Calculated properties

cubic strontium hexaboride (SrB6) (space group Pm-3m, no. 221)
functional: PET-OMat-S (machine-learned potential)
average volume per atom: 10.5 Å³/atom

monoclinic TiTaO4 (space group P2_1/c, no. 14)
functional: HSE06
magnetization M: 0.17 μ_B/atom

trigonal tin dioxide (SnO2) (space group P3_121, no. 152), (0001) surface plane, film thickness 8.3 Å
functional: HSE06+D3(BJ)
ionization potential (IP): 8.59 eV
expt.: SnO2 (P42/mnm): ionisation energy 7.9 eV

trigonal Al3PAs2 (space group P3m1, no. 156), (11-20) surface plane, film thickness 10.0 Å
functional: PBE
ionization potential (IP): 5.43 eV